First-principles data

When gaseous Zr(OEt)4 (name: tetraethoxozirconium) is calculated with PBE0-D3(BJ)//ωB97X-D3(BJ) (remark: not checked against measurements; the ion is at best metastable), the adiabatic electron affinity is -0.45 eV and the vertical detachment energy of the anion is 1.02 eV.
When gaseous Mo(O2CH) (name: (formato)molybdenum) is calculated with PBE0-D3(BJ)//ωB97X-D3(BJ) (remark: not checked against measurements; a ground state's spin is unsure), the adiabatic electron affinity is 1.02 eV and the vertical detachment energy of the anion is 1.52 eV.